Task: estimate the rSCAN result for Al3Sb2P [#119].
Answer: calculated E_g 1.1 eV

Q: What does PBEsol give for the (0001) facet of yttrium(III) oxide (Y2O3) [#167] (10.0 Å slab)?
A: The calculated E_g is 2.5 eV.
In experiments on bulk Y2O3 (Ia-3), the band gap is 5.6 eV (approximate).

Task: estimate the PBE0@PBE result for a thin (10-10)-oriented layer of zinc(II) oxide (ZnO) (thickness: approx. 11 Å).
Answer: calculated E_g 3.2 eV

Task: estimate the HSE06 result for the (110) facet of aluminium antimonide (AlSb) [#216] (4.4 Å slab).
Answer: calculated E_g 2.1 eV
Experimentally, bulk AlSb (F-43m) has a band gap of 1.65 eV (300 K).

Task: estimate the HSE06 result for the (100) facet of rutile (titania) (11.6 Å slab).
Answer: calculated E_g 3.5 eV
In experiments on bulk TiO2 (rutile, P42/mnm), the band gap is 3.0 eV.

Q: What does LDA give for a freestanding sheet of MnP2GeSe6 [#5] (2 layers thick)?
A: The calculated E_g is 0.6 eV.

Q: What does HSE06 give for a Li2MgZrO4(100) slab [#119] (4.2 Å slab)?
A: The calculated E_g is 5.1 eV.

Task: estimate the r2SCAN result for Pd2InSb [#51].
Answer: calculated E_g 0.0 eV

Task: estimate the WC result for a Cd2SSe(11-20) slab [#160] (8.6 Å slab).
Answer: calculated E_g 1.4 eV

Q: What does r2SCAN0+D4 give for MgCdZn2O4 [#38]?
A: The calculated E_g is 3.2 eV.

Q: What does PBEsol give for strontium aluminum niobate (Sr2AlNbO6) [#123]?
A: The calculated E_g is 0.5 eV.

Q: What does LDA give for a freestanding sheet of PtSSe [#11] (thickness 1 layer)?
A: The calculated E_g is 1.4 eV.

Q: What does PBE give for a freestanding sheet of tungsten(IV) selenide (WSe2)?
A: The calculated E_g is 1.6 eV.

Q: What does PBE give for HfSSe [C2/m]?
A: The calculated E_g is 0.5 eV.

Task: estimate the PBE+D4 result for a chalcopyrite copper indium disulfide(110) slab [#122] (5.9 Å slab).
Answer: calculated E_g 0.9 eV
As measured, bulk CuInS2 (tetragonal, I-42d) has a band gap of 1.5 eV (direct).

Task: estimate the HSE06 result for a GaVC2(11-20) slab [#186] (5.0 Å slab).
Answer: calculated E_g 1.0 eV